DFT results

When TaHfVS₆ in R3, rhombohedral is calculated with rev-vdW-DF2, the magnetic moment is 0.2 μB/atom. We ran PBEsol on Pt₆CoFe in I4/mmm, tetragonal and found that its ΔE_f is -0.1 eV atom⁻¹.